{"compound": "La3Fe2B2N3", "space_group": "I4/mmm", "method": "PET-OMat-S (machine-learned potential)", "formation energy per atom [eV atom⁻¹]": -0.97}